Computed values

PtI2 [#12], temperature: 300, doping: 19
functional: r²SCAN
electron inertial (conductivity) effective mass at 300 K for n = 10¹⁹ cm⁻³: 0.46 m₀
Fermi surface complexity factor at an electron concentration of 10¹⁹ cm⁻³ and 300 K: 6.4
maximum n-type power factor along the best axis at 300 K (τ = 10 fs): 39.0 μW/(cm K²)
conductivity mass of holes (p = 10¹⁹ cm⁻³, T = 300 K): 1.49 m₀
N_v*K* (p-type, 10¹⁹ cm⁻³, 300 K): 1.1
(S²σ)_max for hole doping along the highest-PF axis (CRTA, τ = 10 fs, T = 300 K): 23.4 μW/(cm K²)